Relaxed structures from a DFT study of these cases:
- an O dangling bond (backed by two Hf) with F in place of the O near the interface of amorphous HfO2 on monolayer WS2
- an O dangling bond (backed by two Hf) near the interface of amorphous HfO2 on monolayer WS2

They can include metastable forms and reference structures, such as a clean host or a free molecule. Learned potentials proposed many of the starting structures, and made any amorphous part.

A periodic cell (FH7Hf46O95S32W16), relaxed in r2SCAN+rVV10:
197
Lattice="12.6808 0 0 0 10.9819 0 0 0 19.6542" pbc="T T T"
S 1.376 1.369 1.538
S 4.525 1.375 1.543
S 7.694 1.37 1.509
S 10.893 1.373 1.534
S 6.109 4.113 1.524
S 9.306 4.101 1.518
S 12.483 4.103 1.526
S 10.891 6.844 1.489
S 1.384 6.855 1.524
S 7.7 6.857 1.506
S 2.968 9.618 1.532
S 6.114 9.615 1.545
S 9.303 9.622 1.518
S 12.489 9.611 1.496
S 2.952 4.111 1.562
S 4.519 6.874 1.558
W 10.903 8.676 3.047
W 12.471 0.441 3.089
W 2.95 0.456 3.112
W 6.12 0.46 3.099
W 9.286 0.463 3.074
W 1.37 3.193 3.118
W 4.542 3.2 3.112
W 7.707 3.202 3.072
W 10.889 3.206 3.094
W 2.954 5.945 3.115
W 6.125 5.947 3.087
W 9.298 5.947 3.061
W 12.47 5.943 3.077
W 1.379 8.687 3.078
W 4.541 8.698 3.112
W 7.706 8.685 3.073
S 7.708 1.38 4.649
S 10.861 1.361 4.646
S 9.292 4.127 4.64
S 7.721 6.862 4.635
S 10.874 6.859 4.624
S 9.312 9.58 4.592
S 12.471 9.578 4.624
S 1.347 1.351 4.665
S 4.54 1.369 4.677
S 2.963 4.115 4.686
S 6.141 4.122 4.653
S 12.462 4.132 4.66
S 1.363 6.864 4.66
S 4.553 6.861 4.669
S 2.947 9.599 4.668
S 6.141 9.606 4.668
H 9.04 10.079 6.704
O 2.469 2.058 7.24
H 8.994 3.409 7.171
O 12.018 2.586 7.346
O 11.872 10.669 7.279
H 6.252 5.425 7.437
F 12.132 7.55 7.355
O 9.121 10.776 7.366
Hf 10.686 1.199 7.565
O 1.548 4.78 7.612
O 6.663 6.298 7.561
O 3.6 6.625 7.644
O 5.286 3.877 7.802
O 4.271 9.796 7.832
O 8.915 2.81 7.934
O 1.867 9.783 7.975
Hf 3.066 0.529 8.331
O 5.135 1.095 8.274
Hf 1.005 2.864 8.345
Hf 3.555 4.731 8.283
O 10.966 4.999 8.352
Hf 12.614 9.287 8.414
O 7.531 8.967 8.494
Hf 0.055 5.821 8.574
Hf 3.216 8.226 8.649
Hf 6.555 2.592 8.669
Hf 5.946 10.204 8.859
O 1.254 7.516 9.076
O 7.469 0.673 9.258
O 1.007 1.126 9.306
Hf 7.166 7.034 9.269
O 10.68 8.825 9.409
Hf 9.072 10.046 9.418
O 10.44 0.711 9.46
O 9.07 6.421 9.454
O 2.929 3.209 9.597
O 7.437 4.402 9.569
Hf 9.569 4.395 9.626
O 5.262 8.087 9.586
O 0.535 4.286 9.885
O 3.684 5.55 10.171
O 3.133 0.189 10.334
O 0.404 9.715 10.357
O 5.915 2.539 10.535
O 12.152 6.551 10.459
O 11.095 3.187 10.592
O 3.023 8.294 10.776
O 5.754 10.572 10.792
O 8.415 8.537 10.866
O 8.529 2.656 11.022
Hf 10.179 7.343 10.96
O 6.468 6.225 11.111
Hf 1.134 0.533 11.2
Hf 0.842 7.949 11.189
Hf 10.28 1.567 11.339
Hf 4.588 6.976 11.312
O 8.847 10.925 11.329
Hf 7.075 1.064 11.438
O 10.225 5.331 11.401
Hf 2.931 3.995 11.465
Hf 6.818 4.163 11.57
Hf 12.168 4.673 11.65
Hf 4.003 10.189 11.872
O 1.49 5.416 11.974
O 1.762 2.309 12.102
O 11.606 8.271 12.146
O 12.015 0.762 12.221
O 4.864 4.249 12.302
O 5.207 8.605 12.503
O 2.033 10.236 12.495
Hf 8.236 9.295 12.78
O 8.17 4.681 13.05
O 9.255 7.391 13.007
O 1.486 7.881 13.045
O 4.503 0.629 13.072
O 6.835 2.433 13.054
O 3.735 6.552 13.153
O 7.104 10.873 13.193
O 9.78 1.696 13.319
O 12.278 3.576 13.382
O 9.928 9.831 13.546
O 2.77 4.023 13.7
O 12.167 6.149 13.653
Hf 1.774 6.072 14.001
Hf 11.037 7.939 14.082
Hf 11.156 0.363 14.162
Hf 1.308 2.598 14.156
O 6.003 5.959 14.211
Hf 8.513 3.022 14.302
Hf 8.035 6.289 14.411
Hf 5.009 7.753 14.352
O 7.168 8.319 14.412
Hf 1.588 9.451 14.396
Hf 5.877 0.892 14.465
Hf 4.627 4.469 14.466
O 12.23 9.585 14.577
O 1.694 0.546 14.68
O 3.542 9.106 14.851
O 9.975 6.168 15.149
O 4.774 2.508 15.156
Hf 11.546 4.781 15.181
O 0.924 4.567 15.335
O 12.423 1.766 15.369
O 1.362 7.534 15.391
O 10.165 3.274 15.481
O 7.789 4.532 15.53
O 3.424 5.831 15.491
O 7.504 1.793 15.556
O 5.694 10.302 15.687
O 10.161 0.544 15.835
O 9.898 8.714 15.898
O 2.25 2.6 16.125
O 11.968 6.572 16.4
O 5.229 7.801 16.381
O 7.836 6.933 16.494
O 5.274 4.51 16.622
Hf 7.069 8.896 16.609
Hf 1.264 0.727 16.732
O 1.628 9.677 16.658
Hf 3.883 9.517 16.864
Hf 11.202 2.1 17.06
Hf 4.218 2.468 17.119
Hf 10.151 7.113 17.124
O 11.81 4.104 17.174
O 8.06 10.53 17.188
O 3.327 0.538 17.317
Hf 1.211 3.993 17.307
Hf 0.811 7.737 17.256
O 12.053 0.13 17.429
Hf 7.185 5.076 17.35
Hf 10.239 10.185 17.379
Hf 7.729 1.562 17.526
Hf 3.791 5.998 17.463
O 3.052 7.921 17.822
O 5.785 1.579 17.944
O 1.608 5.934 17.86
O 0.529 2.224 18.029
O 11.585 8.463 17.953
O 3.233 4.009 18.07
O 9.729 1.284 18.218
O 7.815 3.444 18.166
O 5.637 9.436 18.164
O 9.154 5.665 18.251
O 8.931 8.508 18.273
O 5.659 6.103 18.535
H 5.831 10.302 18.555
H 9.528 4.877 18.663
H 5.819 6.908 19.043
H 8.812 8.333 19.212

A periodic cell (FH7Hf46O95S32W16), relaxed in HSE06+D3(BJ):
197
Lattice="12.6808 0 0 0 10.9819 0 0 0 19.6542" pbc="T T T"
S 1.319 1.381 1.545
S 4.475 1.386 1.548
S 7.646 1.382 1.529
S 6.061 4.124 1.537
S 9.253 4.117 1.539
S 12.423 4.116 1.538
S 1.326 6.867 1.531
S 7.65 6.871 1.525
S 10.835 6.859 1.51
S 2.913 9.63 1.536
S 9.244 9.633 1.543
S 12.429 9.626 1.511
S 10.836 1.387 1.553
S 2.897 4.122 1.563
S 4.47 6.885 1.562
S 6.063 9.626 1.553
W 2.896 0.469 3.102
W 6.066 0.471 3.095
W 9.233 0.475 3.083
W 12.419 0.455 3.09
W 1.316 3.205 3.109
W 4.487 3.212 3.102
W 7.654 3.214 3.077
W 10.835 3.219 3.098
W 2.901 5.956 3.102
W 6.072 5.959 3.086
W 9.244 5.96 3.07
W 12.416 5.956 3.076
W 1.324 8.701 3.071
W 4.486 8.71 3.102
W 7.649 8.697 3.078
W 10.848 8.69 3.055
S 1.301 1.367 4.646
S 7.65 1.391 4.638
S 10.814 1.375 4.636
S 6.08 4.133 4.636
S 9.237 4.139 4.632
S 12.414 4.144 4.644
S 1.314 6.877 4.636
S 4.494 6.873 4.646
S 7.663 6.873 4.627
S 10.825 6.872 4.617
S 2.893 9.613 4.644
S 9.254 9.592 4.588
S 12.422 9.592 4.611
S 4.484 1.382 4.653
S 2.908 4.128 4.658
S 6.079 9.618 4.65
H 9.064 10.095 6.698
O 2.473 2.051 7.241
H 9.006 3.411 7.16
F 12.151 7.559 7.348
O 11.881 10.675 7.28
O 12.031 2.586 7.352
O 9.138 10.779 7.368
H 6.272 5.432 7.463
Hf 10.701 1.204 7.565
O 1.565 4.784 7.625
O 6.698 6.295 7.574
O 3.605 6.629 7.668
O 5.3 3.891 7.824
O 4.279 9.806 7.842
O 8.934 2.818 7.921
O 1.877 9.789 7.971
Hf 3.071 0.532 8.333
O 5.146 1.101 8.276
Hf 1.021 2.87 8.343
Hf 3.57 4.74 8.308
O 10.974 5.024 8.354
Hf 12.625 9.295 8.414
O 7.54 8.985 8.507
Hf 0.066 5.827 8.579
Hf 3.221 8.238 8.648
Hf 6.564 2.6 8.679
Hf 5.955 10.222 8.862
O 1.255 7.533 9.078
O 7.478 0.679 9.264
O 1.036 1.137 9.314
Hf 7.18 7.055 9.274
O 10.694 8.827 9.408
Hf 9.088 10.052 9.419
O 10.448 0.717 9.46
O 9.073 6.423 9.47
O 2.927 3.226 9.608
O 7.467 4.376 9.582
Hf 9.591 4.405 9.626
O 5.275 8.092 9.586
O 0.52 4.288 9.874
O 3.707 5.537 10.198
O 3.148 0.186 10.337
O 0.416 9.727 10.355
O 5.936 2.539 10.546
O 12.18 6.555 10.468
O 11.094 3.193 10.604
O 3.037 8.292 10.765
O 5.769 10.572 10.794
O 8.443 8.541 10.872
O 8.541 2.644 11.047
Hf 10.201 7.345 10.957
O 6.472 6.218 11.095
Hf 1.158 0.537 11.203
Hf 0.856 7.967 11.191
Hf 10.292 1.568 11.343
Hf 4.602 6.986 11.307
O 8.863 10.925 11.329
Hf 7.092 1.064 11.444
O 10.25 5.341 11.397
Hf 2.967 3.985 11.489
Hf 6.841 4.157 11.581
Hf 12.187 4.674 11.651
Hf 4.024 10.2 11.877
O 1.511 5.385 11.984
O 1.795 2.302 12.116
O 11.626 8.27 12.142
O 12.034 0.771 12.216
O 4.896 4.229 12.326
O 5.203 8.603 12.507
O 2.053 10.231 12.492
Hf 8.266 9.299 12.783
O 9.277 7.399 13.012
O 1.516 7.872 13.038
O 4.538 0.637 13.068
O 6.864 2.427 13.065
O 8.187 4.683 13.062
O 3.764 6.535 13.15
O 7.124 10.868 13.191
O 9.807 1.698 13.322
O 12.308 3.584 13.384
O 9.954 9.833 13.547
O 2.796 4.02 13.71
O 12.193 6.154 13.667
Hf 1.793 6.068 13.998
Hf 11.057 7.949 14.075
Hf 11.184 0.366 14.156
Hf 1.329 2.599 14.16
O 6.03 5.962 14.22
Hf 8.543 3.026 14.307
Hf 5.024 7.745 14.35
Hf 8.063 6.294 14.424
O 7.186 8.319 14.41
Hf 1.61 9.445 14.394
Hf 5.906 0.902 14.461
Hf 4.651 4.476 14.473
O 12.258 9.591 14.551
O 1.709 0.538 14.681
O 3.563 9.1 14.851
O 4.803 2.51 15.165
Hf 11.575 4.788 15.19
O 10.009 6.187 15.156
O 0.95 4.559 15.336
O 12.449 1.764 15.364
O 1.361 7.533 15.383
O 10.196 3.282 15.473
O 7.825 4.544 15.539
O 3.448 5.84 15.489
O 7.532 1.796 15.559
O 5.714 10.309 15.683
O 10.195 0.544 15.831
O 9.968 8.711 15.9
O 2.272 2.59 16.124
O 11.999 6.529 16.45
O 5.244 7.813 16.379
O 7.858 6.953 16.505
O 5.296 4.521 16.62
Hf 7.066 8.91 16.602
Hf 1.293 0.721 16.728
O 1.657 9.67 16.652
Hf 3.897 9.507 16.862
Hf 11.234 2.089 17.054
Hf 4.242 2.454 17.122
Hf 10.194 7.12 17.137
O 11.842 4.077 17.172
O 8.088 10.52 17.185
O 3.347 0.533 17.318
Hf 1.237 3.981 17.306
Hf 0.845 7.721 17.259
O 12.081 0.131 17.428
Hf 7.213 5.081 17.355
Hf 10.274 10.185 17.371
Hf 7.756 1.558 17.526
Hf 3.812 5.985 17.465
O 3.068 7.912 17.818
O 5.812 1.573 17.943
O 1.649 5.917 17.865
O 0.562 2.212 18.025
O 11.642 8.458 17.951
O 3.259 3.994 18.062
O 9.752 1.279 18.207
O 7.829 3.441 18.157
O 9.179 5.665 18.249
O 5.649 9.457 18.159
O 9.017 8.524 18.294
O 5.673 6.086 18.543
H 5.831 10.331 18.524
H 9.548 4.881 18.662
H 5.832 6.852 19.099
H 8.925 8.4 19.24
